cobalt silicide (CoSi2) in Fm-3m, one excess Ge atom, Co-site kick-out, with the displaced Co kept in the cell; PBEsol (remark: not checked against measurements; probably only metastable against splitting into two defects); E_f − E_f,min for Ge sites, Co-rich limit bounded by zero native defect formation energy 1.39 eV; E_f − E_f,min for Ge sites, Si-rich limit bounded by zero native defect formation energy 1.17 eV; relative formation energy of Ge (most stable site = 0) at chemical potentials midway between the two limits 1.18 eV